Ga2STe2 (#44) by GGA-PBEsol → calculated smallest direct gap 1.420 eV